Simulation summary

According to r²SCAN+rVV10, one strontium atom on an unsupported 1T-PtSe2 monolayer with two selenium vacancies, one on each side, at the closest possible distance (remark: not checked against measurements; leaving the opening costs more) has a barrier to pass through the sheet from where it lands of 1.61 eV.